DFT results

- tetragonal AgMn2GeTe4 in I-42m: HSE06 hybrid DFT computed least direct gap 0.54 eV
- trigonal RbAgSO4 in P31c: r2SCAN meta-GGA computed least direct gap 3.62 eV